* tetragonal Hf₅C₄N (I4/m): N12 (remark: doubtful: it includes the strain energy of another functional's geometry) energy of formation -1.15 eV per atom
* tetragonal BiAu₃Mg₂ (P4/mmm): HSE06 (remark: doubtful: it includes the strain energy of another functional's geometry) energy of formation -0.36 eV per atom
* tetragonal SnGaPt₄Y₄ (P4/m): TM (remark: doubtful: it includes the strain energy of another functional's geometry) energy of formation -1.01 eV per atom
* orthorhombic NiTiAs (Pnma): PBEsol energy of formation -0.83 eV per atom
* orthorhombic SnAl₂Cu₇Pd₂ (Imm2): HSE06 (remark: doubtful: it includes the strain energy of another functional's geometry) energy of formation -0.32 eV per atom
* trigonal GaIr₃Sc₂ (P3̄m1): OFR2 (remark: doubtful: it includes the strain energy of another functional's geometry) energy of formation -0.89 eV per atom
* monoclinic Sn₂VTiS₈ (P2/m), 2D sheet, layer number N = 1: r²SCAN+D3(BJ) energy of formation -0.81 eV per atom
* Cr3Si-type PtV₃: rev-vdW-DF2 energy of formation -0.44 eV per atom
* orthorhombic Cu₄YLaSi₄ (Cmmm): MACE-MPA-0 (machine-learned potential) energy of formation -0.59 eV per atom
* tetragonal Pt₈Si (I4/mmm): SOGGA energy of formation -0.20 eV per atom
* orthorhombic BiSb₃Te₆ (Imm2): PBEsol energy of formation -0.02 eV per atom
* monoclinic Pt₄S₂Se₃Te₃ (Pm): r2SCAN (remark: doubtful: it includes the strain energy of another functional's geometry) energy of formation -0.41 eV per atom
* monoclinic Cr₅RbS₈ (C2/m): SOGGA11 (remark: doubtful: it includes the strain energy of another functional's geometry) energy of formation -0.72 eV per atom
* monoclinic IrPTe (P2₁/c): LDA (remark: doubtful: it includes the strain energy of another functional's geometry) energy of formation -0.52 eV per atom
* cubic aluminium orthovanadate (Fd3̄m): SCAN (remark: doubtful: it includes the strain energy of another functional's geometry) energy of formation -2.79 eV per atom
* orthorhombic Al₄Pd₂Ca₂SiGe (Amm2): r2SCAN energy of formation -0.73 eV per atom